Simulation summary

crystal	space group	case	theory	result	observed
tetragonal Ti₂LaKO₆	I-42m, tetragonal	-	DFT (PBEsol)	unit-cell edge length a 5.464 Å; cell parameter along the c axis 7.845 Å; ρ 5.242 g/cc; avg. NN distance r_NN 2.078 Å; shortest interatomic distance 1.954 Å	-
orthorhombic ordered PdGe₀.₅Si₀.₅	Pmn2₁, orthorhombic	-	DFT (PBE)	unit-cell edge length a 3.466 Å; lattice parameter b 5.819 Å; cell parameter along the c axis 6.273 Å; ρ 8.230 g/cc; avg. NN distance r_NN 2.495 Å; shortest interatomic distance 2.453 Å	-
HfNbC2	P4/mmm	Zr substituting for Hf, 1 in 8	DFT (PBEsol)	unit-cell edge length a 3.202 Å; cell parameter along the c axis 4.524 Å; mean distance between the dopant and its 6 nearest neighbours 2.276 Å; relative change in volume per atom 0.256 %	-
hexagonal ordered Mg₀.₅Zn₀.₅	P6₃/mmc, hexagonal	-	DFT (PBEsol)	unit-cell edge length a 5.224 Å; cell parameter along the c axis 8.864 Å	-
rhombohedral ordered In₀.₄Ga₀.₆As	R3m, rhombohedral	Si_As center (site 3 of 5), 6.67% Si doping	DFT (PBEsol)	unit-cell edge length a 4.121 Å; cell parameter along the c axis 50.50 Å; mean distance between the dopant and its 4 nearest neighbours 2.486 Å; relative change in volume per atom -0.305 %	-
rutile-type zirconium oxide	P4₂/mnm, tetragonal	+1% biaxial strain in the (001) plane	DFT (PBEsol)	unit-cell edge length a 4.902 Å; cell parameter along the c axis 3.223 Å	-
rhombohedral Cd₃SSe₂	R3, rhombohedral	P_S center (site 2 of 2), substitution level 1/4	r2SCAN meta-GGA	unit-cell edge length a 7.387 Å; cell parameter along the c axis 21.12 Å; mean distance between the dopant and its 4 nearest neighbours 2.513 Å; relative change in volume per atom -0.024 %	-
MnVSi2	P21	-	DFT (PBEsol)	unit-cell edge length a 4.588 Å; lattice parameter b 4.601 Å; cell parameter along the c axis 4.589 Å; ρ 5.557 g/cc; avg. NN distance r_NN 2.318 Å; β angle of the conventional unit cell 91.32 °	-
Y2Bi2Se3Te3	P1	I substituting for Se (site 1 of 3), 1 in 9	PBE+D3(BJ)	unit-cell edge length a 4.218 Å; lattice parameter b 7.278 Å; cell parameter along the c axis 10.33 Å; mean distance between the dopant and its 6 nearest neighbours 3.332 Å; relative change in volume per atom 1.829 %	-
ordered Mg₀.₈Zn₀.₂O	-	(100)-oriented film, approximately 9 Å thick, {211} in cubic notation	DFT (PBEsol)	unit-cell edge length a 2.989 Å; lattice parameter b 7.312 Å; avg. NN distance r_NN 1.965 Å; out-of-plane distance between the outermost atoms 7.699 Å	-
monoclinic ordered Ga₀.₇₅Al₀.₂₅As	Pm, monoclinic	-	DFT (PBE)	unit-cell edge length a 6.685 Å; lattice parameter b 4.066 Å; cell parameter along the c axis 7.028 Å; β angle of the conventional unit cell 90.02 °	-
rhombohedral NbHfCN	R3m, rhombohedral	Ti_Nb center, substitution level 1/7	DFT (PBE)	unit-cell edge length a 3.186 Å; cell parameter along the c axis 15.69 Å; mean distance between the dopant and its 6 nearest neighbours 2.221 Å; relative change in volume per atom -0.592 %	-
monoclinic TiGe₂O₆	C2/c, monoclinic	-	DFT (PBEsol)	unit-cell edge length a 10.05 Å; lattice parameter b 8.901 Å; cell parameter along the c axis 5.568 Å; ρ 4.095 g/cc; avg. NN distance r_NN 1.775 Å; β angle of the conventional unit cell 109.7 °	-
Cr3Si-type RhNb₃	-	-	DFT (PBEsol)	unit-cell edge length a 5.106 Å	a = 5.115 Å (A15, quenched from 1000 C, X-ray diffraction)
tetragonal GaCaN	P4/nmm, tetragonal	Zn_Ga center, 25% Zn doping	DFT (PBE)	unit-cell edge length a 3.570 Å; cell parameter along the c axis 7.665 Å; mean dopant–nearest-neighbour distance 1.897 Å; relative change in volume per atom -0.209 %	-
monoclinic AlGa₃P₂Sb₂	Cm, monoclinic	Sn_Sb center (next to 2 Al and 2 Ga), substitution level 1/8	r2SCAN meta-GGA	unit-cell edge length a 15.23 Å; lattice parameter b 4.032 Å; cell parameter along the c axis 7.143 Å; mean distance between the dopant and its 4 nearest neighbours 2.590 Å; relative change in volume per atom -0.190 %	-